DFT results

CoPtNi5 (R3m) / OFR2 / density of states within about 0.2 eV of the Fermi level: 1.340 states/eV per atom / spin polarisation near the Fermi level: -75.47 % / largest spin moment on one atom: 1.779 μB
ZrS (P4/nmm), (100) surface plane, 16.1 Å thin film / LDA / density of states within about 0.2 eV of the Fermi level: 0.555 states/eV per atom